* BGO (Bi4Ge3O12), (110)-oriented surface, O-terminated, with half a layer of Bi, O and Ge beneath, from the bulk band edges: r2SCAN meta-GGA ionization potential 6.82 eV